Computed values

When Al on Y's site in cubic Y2O3 (space group Ia-3) (charge +2, C2 symmetry) is calculated with r2SCAN, the mean separation of the defect's aluminum atom from 4 neighbouring oxygen atoms is 1.838 Å and the total magnetic moment (spin contribution) is 2 μB.
When Al on La's site next to Zr on La's site in hexagonal La2O3 (space group P-3m1) (charge -1, C1 symmetry) is calculated with r2SCAN, the mean separation of the defect's aluminum atom from 4 neighbouring oxygen atoms is 1.792 Å and the total magnetic moment (spin contribution) is 0 μB.